When the band of the symmetric C-H stretch of CH3 bonded to N (5 modes per cell) at the reacting site after the step La-O-H* + Hf(NMe2)4 → La-O-Hf(NMe2)3* + HNMe2 (earlier: LaCp3 binds at O-H and loses Cp as CpH, then H2O replaces the grafted group's Cp with OH, releasing CpH (twice)) on (101)-oriented alpha-cristobalite SiO2 with 4.9 Q3 Si-OH surface sites per nm² (cell covering 1.6 square nanometres) is calculated with rev-vdW-DF2 (remark: such values missed their lab check in r2SCAN+rVV10; other bonds also changed, which the equation doesn't show; the product may have lower forms), the intensity-weighted band center in the harmonic approximation is 2851 cm^-1.